DFT results

Compound & Symmetry & Case & Method & Closest In···In contact [Å] & Minimum In–W nearest-neighbor distance [Å] & Closest W···W contact [Å] \\
\hline
W & Im-3m & randomly placed In atoms on W sites, concentration of 3.0 per 100 host sites & GGA-PBEsol & 2.79 & 2.76 & 2.60 \\